Calculated properties

| Formula | Symmetry | Functional | Mean atomic volume [Å³/atom] |
|---|---|---|---|
| BaGaON | Cmce | r2SCAN meta-GGA | 16.6 |